Computed values

crystal; symmetry; functional; remark; formation energy referenced to the C2 phases of Li2TaNbO6 and Na2TaNbO6 [meV per atom]
monoclinic NaLiTaNbO6; C2, No. 5; DFT (LDA); doubtful: it includes the strain energy of another functional's geometry; -2.194